Computed values

Task: estimate the LDA result for V2TaMoS8 (Imm2).
Answer: theoretical energy gap 0.0 eV

Task: estimate the PBEsol result for a (0 1 0)-oriented TlCdSb surface (Pnma) (9.9 Å thick).
Answer: theoretical energy gap 0.2 eV

Task: estimate the N12-SX result for a sheet of TeP2O6F2 (P-3) (2 layers).
Answer: theoretical energy gap 5.5 eV

Q: What does HSE06 give for a (11-20)-oriented BeZnS₂ surface (Cm) (3.6 Å thick)?
A: The theoretical energy gap is 4.9 eV.

Q: What does HISS give for a slab cut parallel to the (100) plane of MgHf₂Ni₂ (film thickness ~7 Å, plane indexed on the ordered lattice, Zr replacing the outermost Hf atoms)?
A: The theoretical energy gap is 0.0 eV.

Task: estimate the PBEsol result for a (11-20)-oriented Sc₂N surface (P6₃mc) (6.4 Å thick).
Answer: theoretical energy gap 0.0 eV

Task: estimate the N12 result for a (1 0 0)-oriented AgCuAl₂Te₄ surface (I-42m) (15.2 Å thick).
Answer: theoretical energy gap 0.6 eV

Q: What does HSE06 give for the (100) surface of Nb3Al2 (P4/mbm) (13.9 Å film)?
A: The theoretical energy gap is 0.0 eV.

Task: estimate the HSE06 result for a (1 1 0)-oriented Nb₂VAu surface (P4/mmm) (6.8 Å thick).
Answer: theoretical energy gap 0.0 eV

Q: What does LDA+SOC give for a slab cut parallel to the (0001) plane of AuCu₂Sn₄ (around 9 Å in thickness, indices relative to the ordered structure's axes)?
A: The theoretical energy gap is 0.0 eV.

Q: What does PBEsol give for PbSnTe₂ (R-3m)?
A: The theoretical energy gap is 0.2 eV.

Task: estimate the HSE06 result for Cu₂InAlS₃Se (P1).
Answer: theoretical energy gap 2.0 eV